Computed values

| crystal | symmetry | theory | density [g/cm³] | energy above competing phases [meV/atom] |
|---|---|---|---|---|
| orthorhombic Sr(VO)2(PO4)2 | No. 43 | r²SCAN+U | 3.96 | -3 |